Within HSE06, TaRhIrAl in Pmmm, No. 47 (remark: without LO-TO splitting) is found to have a highest-frequency Γ mode without LO–TO splitting of 322 cm-1.